According to r2SCAN-D4/SMD//B3LYP-D4, the reaction of Sc(OH)$_2$(H$_2$O)–NHSc(OH)$_2$(H$_2$O) (model compound for ScN) with HF and the H$_3$O⁺ ion that cleaves the Sc–N linkage in water (reactants plus 3 explicit H2O, preformed etchant complex conc. 1 M, incoming group attaches to the metal first) (remark: this method missed its lab check; includes the metal's uptake of water; the metal may hold too few waters; forms with a further bridge, which can be much lower, were left out) has a free energy of the Sc–F bond-forming transition state TS1 relative to the isolated reactants at 25 °C of -131.5 kJ mol⁻¹, a Gibbs energy of the Sc–N cleavage/H-transfer transition state TS2 at 25 °C relative to the reactants at infinite separation of -149.3 kJ mol⁻¹ and a ΔG of the product complex vs. separated reactants (25 °C) of -256.9 kJ mol⁻¹. According to LC-ωPBE-D3(BJ)/SMD//B3LYP-D4, the reaction Si(OH)$_3$-OGa(OH)$_2$(H$_2$O) + H$_3$PO$_4$ (aqueous Si–O cleavage, Ga silicate cluster model) (3 additional explicit water molecules, 1 M etchant, associative mechanism) (remark: this method missed its lab check; includes the metal's uptake of water; the metal may hold too few waters; forms with a further bridge, which can be much lower, were left out) has a free energy of the Si–O bond-forming transition state TS1 relative to the isolated reactants at 25 °C of 45.5 kJ mol⁻¹ and a ΔG$_{IM}$ relative to the sum of the isolated reactants (adduct intermediate, T = 25 °C) of 22.5 kJ mol⁻¹. At the ωB97M-V/SMD//B3LYP-D4 level, the aqueous oxidation of the Si-Si bond of SiF3-SiH2BH3⁻ (a cluster model of boron-doped silicon) by HO2⁻ (3 further explicit waters, etchant at 1 mol/L, multistep oxidation) (remark: this method missed its lab check; no saddle was found, so a constrained structure stands in for it; continuum solvation is poor at so high a charge) shows a free energy of the Si–O bond-forming transition state TS1 relative to the isolated reactants at 25 °C of 28.2 kJ mol⁻¹. According to PBE0-D3(BJ)/SMD//B3LYP-D4, the aqueous cleavage of the Si-O bond of Si(NH2)2(OH)-OSiH3 (a cluster model of silicon oxynitride) by HF with H3PO4 (3 further explicit waters, etchant at 1 mol/L, its parts already together, associative path) (remark: this method missed its lab check; no saddle was found, so a constrained structure stands in for it) has a free energy of the Si–F bond-forming transition state TS1 relative to the isolated reactants at 25 °C of -0.7 kJ mol⁻¹. According to ωB97M-V/C-PCM//B3LYP-D4, the aqueous cleavage of the Si-O bond of Si(OH)3-OSi(OH)3 (a cluster model of SiO2) by water (6 further explicit waters, in pure water, associative path) (remark: this method missed its lab check; in ωB97M-V/SMD it lies below a neighboring minimum, so is no barrier from that side) has a free energy of the Si–O bond-forming transition state TS1 relative to the isolated reactants at 25 °C of 41.7 kJ mol⁻¹, a Gibbs energy ΔG of transition state 2 (transfer of hydrogen) relative to the infinitely separated reactants at 25 °C of 63.0 kJ mol⁻¹, a relative Gibbs energy of the third transition state (hydrogen transfer, 25 °C, separated reactants = 0) of 61.2 kJ mol⁻¹ and a TS4 Gibbs energy ΔG referenced to the separate reactants at 25 °C (Si–O bond rupture) of 54.6 kJ mol⁻¹. At the ωB97M-V/C-PCM//B3LYP-D4 level, the aqueous cleavage of the Al-Sb bond of Al(OH)2(H2O)-SbH2 (a cluster model of AlSb) by acid hydrolysis with H3O⁺ (3 further explicit waters, etchant at 1 mol/L, hydrolysis) (remark: this method missed its lab check; includes the metal's uptake of water; the metal may hold too few waters) shows a ΔG$_{TS1}$ vs. separate reactants (Al-Sb breaking, 25 °C) of 15.6 kJ mol⁻¹, a Gibbs energy of the intermediate with respect to the separated reactants at 25 °C, broken-bond species with no new non-water group on the metal of -17.4 kJ mol⁻¹, a Gibbs energy ΔG of transition state 2 (transfer of hydrogen) relative to the infinitely separated reactants at 25 °C of -15.3 kJ mol⁻¹ and a ΔG of the product complex vs. separated reactants (25 °C) of -68.3 kJ mol⁻¹. According to LC-ωPBE-D3(BJ)/SMD//B3LYP-D4, the aqueous oxidation of the Ge-Ge bond of Ge(OGeH3)3-GeH3 (a cluster model of germanium under its native oxide) by peracetic acid (3 further explicit waters, etchant at 1 mol/L, multistep oxidation) (remark: this method missed its lab check; a structure keeps a stray imaginary mode; the vibrations don't confirm a saddle) has a G(TS1) − ΣG(isolated reactants) at 25 °C (Ge–O bond formation and 2 H transfers) of 77.1 kJ mol⁻¹. At the PBE0-D3(BJ)/SMD//B3LYP-D4 level, the aqueous cleavage of the Nb-O bond of NbO(OH)2-ONbO(OH)2 (a cluster model of Nb2O5) by HCl (3 further explicit waters, etchant at 1 mol/L, its parts already together, a path on which the metal first binds the new group) (remark: this method missed its lab check; includes the metal's uptake of water; the metal may hold too few waters; forms with a further bridge, which can be much lower, were left out) shows a free energy of the Nb–Cl bond-forming transition state TS1 relative to the isolated reactants at 25 °C of -8.8 kJ mol⁻¹, a Gibbs energy with respect to the infinitely separated reactants of the intermediate with the bond intact and a new group other than water coordinated to the metal at 25 °C of -27.7 kJ mol⁻¹, a Gibbs energy of the Nb–O cleavage transition state (TS2) at 25 °C measured from the reactants at infinite separation of 4.7 kJ mol⁻¹ and a ΔG of the product complex vs. separated reactants (25 °C) of -10.0 kJ mol⁻¹.